Simulation summary

Within WC, a free-standing 2D crystal of hafnium selenide Hf3Se2 is found to have an E_vac − E_F of 3.87 eV.

Within PBEsol, the (10-10) surface of iridium nickel antimonide IrNi2Sb6 (P-31m) (film 11.5 angstroms in thickness) is found to have an E_vac − E_F of 4.57 eV.

The (110) surface of niobium tungsten chromium carbide Nb2WCrC2 (P4mm) (film 6.7 angstroms in thickness) was studied in PBEsol, where its E_vac − E_F equals 4.42 eV.

intermetallic V4MoIr5(110) surface (P4/mmm) (film 3.9 angstroms in thickness) was studied in PBEsol, where its E_vac − E_F equals 4.73 eV.

Within PBEsol, a (111) slab of intermetallic TiAl3 (slab thickness of about 9 Å) is found to have an E_vac − E_F of 4.43 eV.

Within PBEsol, intermetallic Ag5Al2(10-11) surface (R-3m) (film 10.0 angstroms in thickness) (remark: doubtful: the cells may differ in a second way, such as a distortion that only some of them made, so their differences needn't come from the stated change) is found to have an E_vac − E_F of 4.39 eV.

A (100) film of CaLa2Pd (about 11 Å thick (on the ordered crystal's own axes), with Sr for the outermost Ca) was studied in r2SCAN, where its E_vac − E_F equals 2.64 eV.

Within r2SCAN, the (10-10) surface of TiRuP (P-62m) (21.5 Å film) is found to have an E_vac − E_F of 3.88 eV.

The (10-10) surface of Mg3Ir2RhIn3 (P-62m) (19.9 Å film) was studied in SCAN+rVV10, where its E_vac − E_F equals 4.26 eV.

Within r2SCAN, a (110) slab of intermetallic Sc2NiGa (ca. 9 Å thick, in the ordered crystal's own setting, outermost Ni sites occupied by Cu) is found to have an E_vac − E_F of 3.83 eV.

Within r2SCAN, intermetallic AuCu5(10-10) surface (P-62m) (film 15.6 angstroms in thickness) is found to have an E_vac − E_F of 4.41 eV.

intermetallic Y2MnGa3(10-10) surface (P6_3/mmc) (film 4.8 angstroms in thickness) was studied in r2SCAN+rVV10, where its E_vac − E_F equals 3.16 eV.

Within LDA, the (10-11) surface of U2N3 (P-3m1) (8.3 Å film) is found to have an E_vac − E_F of 2.54 eV.

intermetallic ScV2(110) surface (I4/mmm) (film 6.7 angstroms in thickness) was studied in LDA, where its E_vac − E_F equals 4.23 eV.

intermetallic Sc2Fe3Al(10-10) surface (P6_3/mmc) (film 4.3 angstroms in thickness) was studied in r2SCAN, where its E_vac − E_F equals 3.19 eV.

The (001) surface of scandium nickel phosphide ScNi8P2 (C2/m) (film 13.4 angstroms in thickness) was studied in r2SCAN, where its E_vac − E_F equals 4.61 eV.